First-principles data

gas-phase reaction SnEt4 + NH3 → SnEt3(NH2) + C2H6 | transition-state theory on CCSD(T)//PBE0-D3(BJ) (remark: not checked against measurements; the barrier from the reactants' complex may be much higher) | common logarithm of the pseudo-unimolecular rate constant in s⁻¹ at 200 °C with the co-reactant at 100 Pa -16.9 | common logarithm of the pseudo-unimolecular rate constant in s⁻¹ at 300 °C with the co-reactant at 100 Pa -13.4 | common logarithm of the pseudo-unimolecular rate constant in s⁻¹ at 400 °C with the co-reactant at 100 Pa -10.9
gas-phase reaction Ge(hmds)2 + HF → GeF(hmds) + SiMe3(NHSiMe3), hmds: bis(trimethylsilyl)amido | transition-state theory on r2SCAN-D4//PBE0-D3(BJ) (remark: not checked against measurements; the reactants first form a complex; the barrier from the reactants' complex may be much higher) | common logarithm of the pseudo-unimolecular rate constant in s⁻¹ at 200 °C with the co-reactant at 100 Pa 4.8 | common logarithm of the pseudo-unimolecular rate constant in s⁻¹ at 300 °C with the co-reactant at 100 Pa 4.4 | common logarithm of the pseudo-unimolecular rate constant in s⁻¹ at 400 °C with the co-reactant at 100 Pa 4.1
gas-phase reaction Te(OMe)2 + H2O → Te(OH)(OMe) + MeOH | transition-state theory on PBE0-D3(BJ) (remark: not checked against measurements; the barrier from the reactants' complex may be much higher) | common logarithm of the pseudo-unimolecular rate constant in s⁻¹ at 200 °C with the co-reactant at 100 Pa -2.9 | common logarithm of the pseudo-unimolecular rate constant in s⁻¹ at 300 °C with the co-reactant at 100 Pa -2.0 | common logarithm of the pseudo-unimolecular rate constant in s⁻¹ at 400 °C with the co-reactant at 100 Pa -1.4
gas-phase reaction Mo(NEt2)6 + NH3 → Mo(NH2)(NEt2)5 + HNEt2 | transition-state theory on ωB97M-V//PBE0-D3(BJ) (remark: not checked against measurements; a species has a lower, rearranged form; the barrier from the reactants' complex may be much higher) | common logarithm of the pseudo-unimolecular rate constant in s⁻¹ at 200 °C with the co-reactant at 100 Pa -31.7 | common logarithm of the pseudo-unimolecular rate constant in s⁻¹ at 300 °C with the co-reactant at 100 Pa -25.9 | common logarithm of the pseudo-unimolecular rate constant in s⁻¹ at 400 °C with the co-reactant at 100 Pa -21.7